Calculated properties

Crystal  Space group  Case  Theory  Result
FeLaO6Sb2  No. 146  P = 5 GPa  PBEsol  magnetic moment 0.5 μB per atom
potassium tetrafluoropalladate(II) (K2PdF4)  No. 139  -  rSCAN  computed band gap 0.0 eV
fluorite-type magnesium dihydride  -  -  r2SCAN  density of states within about 0.2 eV of the Fermi level 0.057 states/eV per atom; energy relative to the rutile structure 113.1 meV/atom
HfTaSi2  P4/mmm  -  PBEsol  volume 18 Å³ per atom